Compound, Space group, Case, Functional, Remark, Result
the reaction C2* → 2 C* on Cu(111), -, -, rev-vdW-DF2, not checked against measurements, energy of reaction with all species adsorbed separately 3.13 eV
Ni adatom on free-standing graphene with a divacancy having 4 edge C atoms substituted by N, -, -, rev-vdW-DF2 on r2SCAN+rVV10 geometries, the same calculation in r2SCAN+rVV10 missed its lab check, "binding energy at the most stable site, relative to the free atom (positive = bound) 7.80 eV; most favourable site energy, adatom on the perfect sheet taken as zero -6.29 eV"
Ag_Al defect 2.2 Å beneath the Al/Rh-terminated (110) surface of RhAl, -, -, BEEF-vdW on rescaled rev-vdW-DF2 geometries, the same calculation in rev-vdW-DF2 missed its lab check on pure metals, energy to replace one aluminum atom with silver using the elemental solids as reservoirs 2.98 eV; energy change on moving the impurity to this site from an equivalent site 4.3 Å below the surface 0.22 eV
layered hexagonal (held flat) Al0.75Sc0.25N with Mg on 6.25% of the cation sites and compensating vacancies on 2.08% of the N sites, -, "stress-free, one quasi-random Al33Sc12Mg3N47 cell", HSE06 on r2SCAN+rVV10 geometries, this method missed its lab check, calculated VBM–CBM gap (counting any defect levels) 1.50 eV
Cu_2 cluster on the clean GaAs(110) surface, -, "lowest form found, unreacted with the surface", r2SCAN+rVV10, this method missed its lab check, binding energy per atom relative to isolated adatoms (positive = bound) 0.56 eV; dissociation energy for loss of one atom as an isolated adatom 1.13 eV; ΔE per atom relative to bulk metal 1.10 eV; Eb/n relative to isolated gas-phase atoms (positive = bound) 3.04 eV
VN, P-6m2, "Al migration by the vacancy mechanism, on V's site, paired with a vacancy of V", r2SCAN, a structure wasn't relaxed in its final electronic state, Bader charge on Al in the most stable configuration 2.49 e; magnetic moment of Al in the lowest-energy state 0.02 μB; ΔV_rel (ground state) -1.2 Å3; minimum Al-N distance in the ground state 2.02 angstrom; minimum Al-V distance in the ground state 2.62 angstrom
"methylated a-SiO2 slab modeling SiOCH, bearing 2.8 Si-CH3 groups and 1.4 OH groups per nm²", -, "reaction O-H* + PH3 → O-PH2* + H2, 1.45 nm² cell, gas at 10 Pa", transition-state theory on rev-vdW-DF2//r2SCAN+rVV10, this method missed its lab check on sticking probabilities; one patch of a glass that a learned potential made; the slab may have a lower form, "Ea(from adsorbed state, 250 °C) in the Arrhenius rate law 2.76 eV; log10 of the rate constant from the adsorbed state in s⁻¹ at 250 °C -15.4; log10 of the rate constant of the reverse reaction in s⁻¹ at 250 °C -12.8; log10 of the reaction probability at 250 °C -27.0"
single sulfur solute atom on a substitutional site 4.6 Å below the (100) surface of tungsten, -, -, BEEF-vdW on rescaled rev-vdW-DF2 geometries, the same calculation in rev-vdW-DF2 missed its lab check on pure metals, "E_sub (S from H2S(g) − H2(g), W to W(s)) 3.03 eV"
bare Ru(0001) surface, -, "ordered monolayer of the alkyne C14H26 (R-C≡CH → RCC* + ½ H2, R = dodecyl), 5.29 molecules per nm², 1 per cell", rev-vdW-DF2, this kind of calculation missed its lab check; such tilts were far too large, θ_tilt of the chains (vs surface normal) 4 degrees
"the aqueous conversion of [FeCl2(OH)(H2O)]⁻ (distorted tetrahedral, quintet) to [FeCl2(OH)]⁻ (trigonal planar, quintet)", -, balanced by liquid water, ωB97M-V/SMD//B3LYP-D4 with no outer waters, not checked against measurements, ΔG⦵ at 25 °C 7.3 kJ mol⁻¹
H-free amorphous silicon oxycarbide with 9 at.% C (Si42C10O64 model), -, "one CO2 molecule, at one cell's lowest site, centred 2.91 Å from the nearest atom of the undisturbed glass, closest contact C to O 2.93 Å", r2SCAN on r2SCAN+rVV10 geometries, "not checked against measurements; the glass is a bond-switching model; for the intact gas, which may also react with the glass", "insertion energy (from the gas phase, negative when bound) -0.24 eV"
HZO, P-1, "O-site C, an ordered alloy, on the 2i site with 1 Hf + 2 Zr + 1 O neighbours at a mean 2.20 Å", G₀W₀@r2SCAN + r2SCAN relaxation energies, the host's gap may be too narrow; not converged with the cell's size; not checked against measurements, E(2-/-) - E_VBM 3.48 eV